AgCdF4 in I4/mcm by HSE06 => theoretical smallest valence-to-conduction band separation at the same k-point 3.12 eV
K2Cu3P4O12F4 in P21/c by HSE06 => theoretical smallest valence-to-conduction band separation at the same k-point 4.06 eV
CoPbLi4O6 in C2, #5 by HSE06 => theoretical smallest valence-to-conduction band separation at the same k-point 3.05 eV, theoretical band gap with SOC 2.90 eV
PuCeH2I4 in P-6m2, #187 by HSE06 => theoretical smallest valence-to-conduction band separation at the same k-point 3.06 eV